First-principles data

| compound | symmetry | case | method | remark | lattice thermal conductivity at 300 K with a boundary scattering length of 20 nm [W/m-K] | lattice thermal conductivity at 300 K with a boundary scattering length of 100 nm [W/m-K] | lattice thermal conductivity at 300 K with a boundary scattering length of 1000 nm [W/m-K] |
|---|---|---|---|---|---|---|---|
| 3C-SiC | F-43m | Pt on Si's site, charge +2, no free-carrier scattering, 1e20 defects/cm³ | r2SCAN + T-matrix and Boltzmann transport | this method missed its lab check on dopants that give free carriers; the defect's scattering is probably a little low | 30.0 | 65.5 | 101 |